Calculated properties

Compound; Method; Remark; Distance to the nearest Ru atom (at its lowest site) [Å]; Height above the clean surface's outermost atom (at its lowest site) [Å]; Bader charge (at its lowest site) [e]; Magnitude of its Hirshfeld spin moment (at its lowest site) [μB]
a single Mo adatom on one layer of pseudomorphic Cu on Ru(0001); r2SCAN+rVV10; "the adatom is metastable, as it's lower once it enters or rearranges the surface; it's partly embedded in the top layer; the added element's arrangement is assumed"; 2.20; 0.16; 0.66; 0.00